First-principles data

Q: What does LAK give for cubic SrMnO3?
A: The calculated offset of the lowest direct bandgap above the fundamental bandgap in the LAK meta-GGA is 0.00 eV.